crystal & system & theory & remark & E_seg at the most favorable segregation site, relative to a substitutional site in bulk Mo (negative if bound) [eV] \\
\hline
Re at the bcc-Mo Σ17 (530)[001] symmetric tilt grain boundary & one solute atom per 0.87 nm² & DFT-PBEsol & the same calculation in r2SCAN missed its lab check & -0.31 \\